DFT results

BaSrPBr (R3m); PBEsol; ε(0) 12